Computed values

According to Boltzmann equation in r²SCAN+rVV10, ThNCl (space group P4/nmm, No. 129) (temperature: 300) has an isotropic average of the lattice thermal conductivity tensor at 300 K (Boltzmann transport, r2SCAN meta-GGA) of 9.31 W m⁻¹ K⁻¹.